DFT results

| Formula | Case | Functional | Remark | Result |
|---|---|---|---|---|
| reaction CNH* → NH* + C* on N-terminated ε-TaN(10-11) | - | rev-vdW-DF2 | this method missed its lab check | energy barrier for the surface reaction from the adsorbed initial state 1.44 eV |
| bond scission of adsorbed WO2I that gives WOI* and O* on tungsten (110) | - | optB88-vdW//rev-vdW-DF2 | the same calculation in rev-vdW-DF2 missed its lab check; the saddle has no imaginary mode on a rigid slab | energy barrier for the surface reaction from the adsorbed initial state 0.35 eV |
| bond scission of adsorbed SiH2F2 that gives SiHF2* and H* on molybdenum (111) | - | RPBE//rev-vdW-DF2 | it probably has a faster way to split | energy barrier for the surface reaction from the adsorbed initial state 0.08 eV; transition-state level on the energy profile, with the gas-phase reactant as zero -0.77 eV |
| dissociation of adsorbed SiF2 into adsorbed SiF and F on the Co/Si-terminated CoSi(100) surface | - | optB88-vdW//rev-vdW-DF2 | the same calculation in rev-vdW-DF2 missed its lab check | energy barrier for the surface reaction from the adsorbed initial state 0.81 eV; transition-state level on the energy profile, with the gas-phase reactant as zero -1.30 eV |
| elementary step SiCl2N(C(CH3)(NCH3))(CH3)* → SiCl2* + Me-amd* on the silicon-terminated (111) surface of NiSi2 | Me-amd: N,N'-dimethylacetamidinate | RPBE//rev-vdW-DF2 | - | energy barrier for the surface reaction from the adsorbed initial state 0.95 eV |
| the reaction CH3NH2* → CH2NH2* + H* on Ru(10-11) | - | RPBE//rev-vdW-DF2 | - | energy barrier for the surface reaction from the adsorbed initial state 0.79 eV; transition-state level on the energy profile, with the gas-phase reactant as zero 0.05 eV |
| dissociation of adsorbed CH3N into adsorbed CH3 and N on the Co/Si-terminated CoSi2(110) surface | - | RPBE//rev-vdW-DF2 | - | energy barrier for the surface reaction from the adsorbed initial state 2.50 eV |
| the reaction Al(N(CH3)2)(Me-amd)* → Al(Me-amd)* + N(CH3)2* on Al-terminated RuAl(100) | Me-amd: N,N'-dimethylacetamidinate | optB88-vdW//rev-vdW-DF2 | the same calculation in rev-vdW-DF2 missed its lab check | energy barrier for the surface reaction from the adsorbed initial state 0.95 eV |
| Co(cyclo[C(CHCH3)CHCHCHCH])* dissociation on Al/Co-terminated CoAl(110) (yielding Co* + cyclo[C(CHCH3)CHCHCHCH]*) | - | RPBE//rev-vdW-DF2 | the program warned about an electronic state; the barrier may be far too high, as the path may not begin at the reactant's lowest pose | energy barrier for the surface reaction from the adsorbed initial state 1.03 eV |
| reaction NiCp(NO)* → Ni(Cp)* + NO* on Ni/Si-terminated NiSi(111) | - | RPBE//rev-vdW-DF2 | - | energy barrier for the surface reaction from the adsorbed initial state 0.31 eV; transition-state level on the energy profile, with the gas-phase reactant as zero -1.02 eV |
| decomposition of adsorbed hexafluoroacetylacetonate to adsorbed CF3C(O)CC(CF3)O and adsorbed H on Ir(211) | hfac: hexafluoroacetylacetonate | RPBE//rev-vdW-DF2 | - | energy barrier for the surface reaction from the adsorbed initial state 0.68 eV |
| dissociation of adsorbed CH3C(CH2)NH2 into adsorbed CH3C(CH)NH2 and H on the Al/Ni-terminated NiAl(110) surface | - | r2SCAN+rVV10//rev-vdW-DF2 | the same calculation in rev-vdW-DF2 missed its lab check | energy barrier for the surface reaction from the adsorbed initial state 0.46 eV; transition-state level on the energy profile, with the gas-phase reactant as zero -0.54 eV |
| reaction SiH3SiHSiH3* → SiH3SiH* + SiH3* on Si/Ti-terminated C54-TiSi2(131) (axes a < b < c) | - | optB88-vdW//rev-vdW-DF2 | the same calculation in rev-vdW-DF2 missed its lab check; the saddle has no imaginary mode on a rigid slab; the barrier may be too low, as DFT didn't follow the whole path | energy barrier for the surface reaction from the adsorbed initial state 0.06 eV |
| reaction Ti(N(CH3)2)2Cl2* → Ti(N(CH3)2)Cl2* + N(CH3)2* on Al-terminated Al3Ti(110) | - | r2SCAN+rVV10//rev-vdW-DF2 | the same calculation in rev-vdW-DF2 missed its lab check | energy barrier for the surface reaction from the adsorbed initial state 0.70 eV; transition-state level on the energy profile, with the gas-phase reactant as zero -1.60 eV |
| reaction Al(C2H5)2(acac)* → Al(C2H5)(acac)* + C2H5* on Al/Rh-terminated RhAl(110) | acac: acetylacetonate | RPBE//rev-vdW-DF2 | DFT didn't follow the whole path; the reactant is unbound in this method, so this means little | energy barrier for the surface reaction from the adsorbed initial state 0.53 eV |
| SiClI3* → SiI3* + Cl* on the Si-terminated tetragonal WSi2(112) surface | - | RPBE//rev-vdW-DF2 | an adsorbate has partly split; the reactant is unbound in this method, so this means little | energy barrier for the surface reaction from the adsorbed initial state 0.38 eV |
| the reaction Rh(acac)(CO)2* → Rh(CH3C(O)CHC(CH2)O)(CO)2* + H* on Rh(111) precovered with 10.2 Si per nm² | 1.57 nm² cell, acac: acetylacetonate | r2SCAN+rVV10//rev-vdW-DF2 | the same calculation in rev-vdW-DF2 missed its lab check on clean surfaces' barriers; the slab's lower magnetic state isn't used | energy barrier for the surface reaction from the adsorbed initial state 1.04 eV; transition-state level on the energy profile, with the gas-phase reactant as zero -2.65 eV |
| the reaction Al(N(CH3)2)(Me-amd)* → Al(Me-amd)* + N(CH3)2* on Al-terminated θ-CuAl2(001) | Me-amd: N,N'-dimethylacetamidinate | rev-vdW-DF2 | this method missed its lab check | energy barrier for the surface reaction from the adsorbed initial state 0.70 eV |
| the reaction MoNCl3* → MoCl3* + N* on Mo/N-terminated β-Mo2N(001) | - | r2SCAN+rVV10//rev-vdW-DF2 | the same calculation in rev-vdW-DF2 missed its lab check; a lower path, on which other bonds change too, may exist; a much lower path may exist | energy barrier for the surface reaction from the adsorbed initial state 1.73 eV |
| Ta(CH3NCH2)* dissociation to Ta* + CH3NCH2* over Si-terminated TaSi2(10-12) | - | RPBE//rev-vdW-DF2 | - | energy barrier for the surface reaction from the adsorbed initial state 2.10 eV |
| the reaction Ti(NH2)I2* → Ti(NH2)I* + I* on N/Ti-terminated TiN(100) | - | rev-vdW-DF2 | this method missed its lab check; the top lies below the separated reactants or products | energy barrier for the surface reaction from the adsorbed initial state 0.56 eV |
| the reaction CH3CH(CH3)NCHCNC(CH2)CH2* → CH3CH(CH2)NCHCNC(CH2)CH2* + H* on Ni(111) | - | optB88-vdW//rev-vdW-DF2 | the same calculation in rev-vdW-DF2 missed its lab check | energy barrier for the surface reaction from the adsorbed initial state 0.89 eV |
| reaction cyclo[CH2CH2CH2CHCHCH]* → chd* + H* on Si-terminated tetragonal MoSi2(112) | chd: 1,3-cyclohexadiene | optB88-vdW//rev-vdW-DF2 | the same calculation in rev-vdW-DF2 missed its lab check; the barrier may be too low, as DFT didn't follow the whole path | energy barrier for the surface reaction from the adsorbed initial state 0.85 eV |
| the reaction SiCl3I* → SiCl2I* + Cl* on Ni-terminated δ-Ni2Si(100) (axes b < a < c) | - | RPBE//rev-vdW-DF2 | the saddle is mainly another motion than the bond's breaking | energy barrier for the surface reaction from the adsorbed initial state 0.43 eV; transition-state level on the energy profile, with the gas-phase reactant as zero 0.21 eV |
| CH3C(O)2CHC(CH3)O(a) → CH3C(CH)O(a) + CH3C(O)O(a) on the copper (111) surface | - | r2SCAN+rVV10//rev-vdW-DF2 | the same calculation in rev-vdW-DF2 missed its lab check | energy barrier for the surface reaction from the adsorbed initial state 0.45 eV |
| reaction Ru(cyclo[CCHCHCHCH])(Cp)* → Ru(Cp)* + cyclo[CCHCHCHCH]* on Ru/Si-terminated CsCl-type RuSi(110) | - | RPBE//rev-vdW-DF2 | the saddle has no imaginary mode on a rigid slab; the barrier may be too low, as DFT didn't follow the whole path | energy barrier for the surface reaction from the adsorbed initial state 0.97 eV |
| surface reaction TiI2(a) → TiI(a) + I(a) on the Si termination of TiSi(210) (unit cell axes b < c < a) | - | optB88-vdW//rev-vdW-DF2 | the same calculation in rev-vdW-DF2 missed its lab check | energy barrier for the surface reaction from the adsorbed initial state 1.18 eV |